Simulation summary

formula & case & functional & remark & ⁶⁷Zn quadrupole coupling constant (C_Q) [MHz] & asymmetry η_Q of the quadrupole coupling tensor \\
\hline
amorphous InGaZnO4 (cooled at 270 K/ps) & Zn atom (neighbours O at 1.86, 1.88 and 1.89 Å; nearest metal Zn at 3.09 Å; 2.22 Å from the defect) at an O vacancy (charge +2; the missing O was bonded to 1 Ga and 2 Zn; nearest metals Zn at 2.2 Å, Zn at 2.4 Å, Ga at 2.5 Å, Ga at 2.7 Å and Ga at 2.7 Å) & r2SCAN & such values missed their lab check; a learned potential made the glass; includes a lasting rearrangement of the glass & 59.6 & 0.06 \\